r²SCAN run on SrCuSeF [P4/nmm], -1.5% biaxial strain in the (001) plane (remark: doubtful) finished: hole mass (harmonic mean over directions) = 0.751 m_e
GGA-PBEsol run on PbBiAsSe5 [P-1] (remark: doubtful) finished: hole mass (harmonic mean over directions) = 0.858 m_e
r²SCAN run on B7N4P3 [I-4m2] (remark: doubtful) finished: hole mass (harmonic mean over directions) = 0.344 m_e
mBJ run on In2AlAs3 [Cm] finished: hole mass (harmonic mean over directions) = 0.251 m_e
mBJ run on Na2NiO2 [Immm], (100) in-plane biaxial strain of -0.5% (remark: doubtful) finished: hole mass (harmonic mean over directions) = 4.275 m_e
PBEsol+U run on NiCdF6 [R-3] (remark: doubtful) finished: hole mass (harmonic mean over directions) = 3.182 m_e
GGA-PBEsol run on KTlO [C2/m], -2.4% uniaxial strain along [010] finished: hole mass (harmonic mean over directions) = 1.450 m_e, energy relative to the unstrained cell = 2.370 meV/atom, uniaxial stress, positive in tension = -1.285 GPa
r²SCAN+D3(BJ) run on SnPt2S3Se3 [P3m1] finished: hole mass (harmonic mean over directions) = 1.205 m_e
r²SCAN+D3(BJ) run on InGa2Al3As6 [P3m1], uniaxial strain ε = +0.8% along [11-20] finished: hole mass (harmonic mean over directions) = 0.268 m_e
rVV10 run on C4H5IN2O [P-1], P = 4 GPa (remark: doubtful: the cell isn't fully relaxed) finished: hole mass (harmonic mean over directions) = 2.322 m_e
GGA-PBEsol run on monoclinic Ba2BiTaO6, (010) in-plane biaxial strain of +1.5% (remark: doubtful) finished: hole mass (harmonic mean over directions) = 0.436 m_e
GGA-PBEsol run on CsKNaSb [P-3m1] finished: hole mass (harmonic mean over directions) = 0.792 m_e, shear modulus (Hill average) = 8.78 GPa, Young's modulus (Hill average) = 21.59 GPa, elastic constant C11 = 28.95 GPa, elastic constant C12 = 8.65 GPa
r²SCAN run on Be3Zn3S4Te2 [P3m1] finished: hole mass (harmonic mean over directions) = 0.371 m_e
HLE17 run on Cd5HgS3Te3 [Cm], (001) in-plane biaxial strain of +1.6% finished: hole mass (harmonic mean over directions) = 0.356 m_e
r²SCAN run on Cu2MnCl4 [I-4] finished: hole mass (harmonic mean over directions) = 1.955 m_e, largest spin moment on one atom = 4.427 μB
HSE06+D3 run on AlGaS3 [R3m] (remark: doubtful) finished: hole mass (harmonic mean over directions) = 0.609 m_e
LDA run on Hf4O4TeS3 [I4mm] finished: hole mass (harmonic mean over directions) = 0.462 m_e
rVV10 run on C8H4N2S2 [P21/c], P = 3 GPa finished: hole mass (harmonic mean over directions) = 1.968 m_e
SCAN run on Ag2MgSiO4 [I-4], P = 8 GPa (remark: doubtful) finished: hole mass (harmonic mean over directions) = 2.413 m_e
HSE06+D3(BJ) run on C8H7BrO2 [P-1] (remark: doubtful) finished: hole mass (harmonic mean over directions) = 3.202 m_e
GGA-PBEsol run on Na2UF8 [I4/mmm], (001) in-plane biaxial strain of +2.4% finished: hole mass (harmonic mean over directions) = 4.377 m_e, energy relative to the unstrained cell = 1.679 meV/atom, mean in-plane stress, positive in tension = 0.731 GPa
r²SCAN run on MgCdZn2O4 [Pmm2] (remark: doubtful) finished: hole mass (harmonic mean over directions) = 0.744 m_e
r²SCAN run on CdZn3S2Se2 [Cmm2] finished: hole mass (harmonic mean over directions) = 0.361 m_e
GGA-PBEsol run on silver tetracyanoborate [P-43m], uniaxial strain ε = +1.6% along [001] (remark: doubtful) finished: hole mass (harmonic mean over directions) = 3.851 m_e